Computed values

ωB97X-D3(BJ) gives the product complex of the vapor-phase ligand redistribution SiBr4 + AlI3 → SiBr3I + AlBrI2 (in the singlet electronic state) a ΔS(298 K, 1 bar) relative to separated reactants of -156.6 J/(mol K) and an overall charge on the first reactant's atoms by Hirshfeld (stockholder) partitioning of -0.04 e. transition-state theory on HSE06-D3(BJ)//r2SCAN+rVV10 gives the ligand transfer O* + BF3 → O-BF2* + F*, which hands F to a top Al atom (originally bonded to 3 O) on pristine α-Al2O3(0001) (lateral cell area of 1.37 nm²) (remark: not checked against measurements) a log10 of the first-order rate constant in s⁻¹ for reaction of the adsorbed reactant at 150 °C of 11.9 and a log10 of the first-order rate constant in s⁻¹ for reaction of the adsorbed reactant at 250 °C of 12.1. r2SCAN on HSE06 geometries gives osmium incorporated on the gallium sublattice in β-gallium sesquioxide in C2/m, No. 12 (charge +2, spin 3/2, on the Ga site with 6 O at a mean 2.00 Å, about Cs symmetry, nucleus: Ga with 6 O at 1.90 to 2.19 Å, 3.17 Å from the atom with the most spin, mean of 2 alike) a ⁶⁹Ga nuclear quadrupole coupling eQV_zz/h of 13.0 MHz and a site spin magnetisation (Voronoi-cell integration) of 0.008 electrons. r2SCAN+rVV10 gives a polar Pca2_1 Hf0.5Zr0.5O2(001) slab between the N faces of two TiN(111) electrodes shorted together (8 cation planes, ordered alloy model, TiN in the rock-salt structure strained to fit the film, abrupt interfaces with a single polar domain, P counted from cubic fluorite, 1/2 O taken out for each outermost cation at the top interface, polarized away from the top interface) (remark: not checked against measurements; an electrode reconstructed in the reference capacitor) an n-type Schottky barrier shift at the top interface with respect to the stoichiometric case of -0.30 eV.